Calculated properties

InWO₄ (Cmmm) by LDA (remark: doubtful: it includes the strain energy of another functional's geometry) => energy of formation -2.2 eV per atom
CaZnGa₂Si (Imm2) by PBEsol => volume 19 Å³ per atom